Pt2AuSn6 (space group P-31m) / r2SCAN / energy of formation -0.27 eV/atom
La2AgGa2 (space group P4/mbm, no. 127) / PET-OMAD-S (machine-learned potential) / energy of formation -0.56 eV/atom
Ba6SbAsCl2Br4 (space group I4/mmm, no. 139) / LDA / energy of formation -2.17 eV/atom
La3Y2Bi4Sb (space group Imm2, no. 44) / PBEsol / energy of formation -1.05 eV/atom